DFT results

At the RPBE//r2SCAN+rVV10 level, a neutral Se atom on Ge's site in unpassivated, adsorbate-free Ge(001) surface, 2×1 (1.28 nm² supercell) (remark: r2SCAN+rVV10 missed its lab check; includes a rearrangement of the surface; may include the trapping of the dopant's carrier; the dopant has lost some of that site's bonds) shows an E_seg(9→4), site below a dimer row, negative = favourable of -1.00 eV.